First-principles data

Within ωB97X-D3(BJ), the entrance-channel complex of the gas-phase Pt(CH3)2F4 + Al(CH3)3 → Pt(CH3)3F3 + Al(CH3)2F exchange reaction (calculated as a singlet) is found to have an Al–F distance (bond formed in the reaction) of 1.95 angstrom and a Mayer bond order for the aluminum–fluorine bond established in the course of the reaction of 0.36.
Within ωB97X-D3(BJ), the saddle point for the gas-phase AlF3 + PH3 → Al(PH2)F2 + HF protonolysis reaction (singlet pathway) is found to have a length of the breaking Al–F bond of 1.89 angstrom, a Mayer bond index of the breaking Al···F bond of 0.56, a length of the breaking H–P bond of 1.80 angstrom, a Mayer bond index of the breaking H···P bond of 0.42, a length of the developing aluminum–phosphorus bond of 2.35 angstrom and a MBO of the forming Al–P bond of 0.86.
Within ωB97X-D3(BJ), the complex of NbH2F3 with AlH2F formed when NbHF4 and AlH3 exchange ligands in the gas phase (calculated as a singlet) is found to have an Al–F distance (bond formed in the reaction) of 1.65 angstrom and a Mayer bond order for the aluminum–fluorine bond established in the course of the reaction of 1.09.
the reactant complex of the gas-phase ligand exchange GaHF2 + AlH3 → GaH2F + AlH2F (singlet) was studied in ωB97X-D3(BJ), where its Al–F distance (bond formed in the reaction) equals 3.74 angstrom and its Mayer bond order for the aluminum–fluorine bond established in the course of the reaction equals 0.00.